compound & system & theory & remark & log10 of an upper bound on the high-pressure rate constant in s⁻¹ at 200 °C & log10 of an upper bound on the high-pressure rate constant in s⁻¹ at 300 °C & log10 of an upper bound on the high-pressure rate constant in s⁻¹ at 400 °C \\
\hline
gas-phase reaction Al(hmds)3 → Al(hmds)2 + hmds & hmds: bis(trimethylsilyl)amido & a collision-limit estimate on ωB97M(2)//PBE0-D3(BJ) & not checked against measurements & -27.7 & -18.7 & -12.3 \\
gas-phase reaction Ru(CO)4(PF3) → Ru(CO)3(PF3) + CO & - & a collision-limit estimate on CCSD(T)//PBE0-D3(BJ) & not checked against measurements & 2.8 & 5.4 & 7.2 \\
gas-phase reaction [FeCl2]2 → 2 FeCl2 & - & a collision-limit estimate on ωB97M(2)//PBE0-D3(BJ) & not checked against measurements; a ground state's spin is unsure & 1.8 & 4.7 & 6.7 \\
gas-phase reaction SnMe3(acac) → SnMe3 + acac & acac: acetylacetonato & a collision-limit estimate on CCSD(T)//PBE0-D3(BJ) & not checked against measurements & -15.3 & -9.2 & -4.9 \\
the gas-phase reaction SiMe3(NEt2) → SiMe2(NEt2) + Me & - & a collision-limit estimate on ωB97M(2)//PBE0-D3(BJ) & not checked against measurements & -23.8 & -16.4 & -11.2 \\
gas-phase reaction CdH → Cd + H & - & a collision-limit estimate on ωB97M(2)//PBE0-D3(BJ) & not checked against measurements & 5.8 & 7.3 & 8.3 \\
the gas-phase reaction Zn(CH2Ph)Cl → ZnCl + CH2Ph & - & a collision-limit estimate on CCSD(T)//PBE0-D3(BJ) & not checked against measurements & -12.0 & -6.7 & -2.9 \\
gas-phase reaction Pt(CO)3(NMe3) → Pt(CO)2(NMe3) + CO & - & a collision-limit estimate on r2SCAN-D4//PBE0-D3(BJ) & not checked against measurements & 8.9 & 10.6 & 11.7 \\
gas-phase reaction GeCl3(OAc) → GeCl3 + OAc & - & a collision-limit estimate on ωB97M-V//PBE0-D3(BJ) & not checked against measurements & -20.9 & -13.8 & -8.8 \\
gas-phase reaction GaMe2(NMe2) → GaMe2 + NMe2 & - & a collision-limit estimate on CCSD(T)//PBE0-D3(BJ) & not checked against measurements & -18.5 & -11.9 & -7.2 \\
the gas-phase reaction GeCl3(OSiMe3) → GeCl3 + OSiMe3 & - & a collision-limit estimate on ωB97M-V//PBE0-D3(BJ) & not checked against measurements & -27.3 & -19.1 & -13.3 \\
gas-phase reaction MgCp(hmds) → MgCp + hmds & hmds: bis(trimethylsilyl)amido & a collision-limit estimate on ωB97M-V//PBE0-D3(BJ) & not checked against measurements & -25.7 & -17.8 & -12.3 \\